| formula | space group | functional | mean distance from Na to its 15 nearest neighbours [Å] | mean distance from Li to its 15 nearest neighbours [Å] |
|---|---|---|---|---|
| NaLi3Cu2As2 | Pm, #6 | DFT-PBEsol | 3.091 | 3.075 |